First-principles data

At the rev-vdW-DF2 level, an adlayer of CoCp on Co(0001) (periodic surface cell of 0.85 square nanometres) (remark: not checked against measurements; lies above a mixture of thinner and denser layers in rev-vdW-DF2) shows an average formation energy per adsorbate with respect to solid Co, CH4 gas and H2 gas, 2.4 adsorbates/nm² of 5.29 eV. At the RPBE//rev-vdW-DF2 level, an adlayer of atomic H on Al-terminated Al3Ta(110) (1.4 nm² cell) (remark: not checked against measurements; the surface itself rearranges) shows an average formation energy per adsorbed species at 15.1 per square nanometre, relative to H2 in the gas phase of -0.01 eV, an average formation energy per adsorbed species at 17.2 per square nanometre, relative to H2 in the gas phase of 0.02 eV and an average formation energy per adsorbed species at 23.7 per square nanometre, relative to H2 in the gas phase of 0.12 eV. According to rev-vdW-DF2, an adlayer of MeCp on Hf/N-terminated HfN(100) (periodic surface cell of 1.03 square nanometres) (remark: not checked against measurements) has a mean energy of formation per adsorbate from CH4(g) and H2(g) at 1.0 per nm² of 4.56 eV and a mean energy of formation per adsorbate from CH4(g) and H2(g) at 1.9 per nm² of 4.49 eV. According to r2SCAN+rVV10//rev-vdW-DF2, an adlayer of CH3O on Si-terminated hexagonal MoSi2(10-11) (1.07 nm² cell) (remark: not checked against measurements) has an average formation energy ΔE_form per adsorbed species at 0.9 adsorbates/nm², with gaseous CH4, H2O and H2 as references of -0.24 eV, an average formation energy ΔE_form per adsorbed species at 1.9 adsorbates/nm², with gaseous CH4, H2O and H2 as references of -0.20 eV and an average formation energy ΔE_form per adsorbed species at 2.8 adsorbates/nm², with gaseous CH4, H2O and H2 as references of -0.13 eV.